{"formula": "NaIBr6", "sg": "R-3", "xc": "r²SCAN", "cell volume per atom [Å3/atom]": 33.3}
{"formula": "ZrNiSi2", "sg": "P4mm", "xc": "r2SCAN+rVV10", "cell volume per atom [Å3/atom]": 14.9}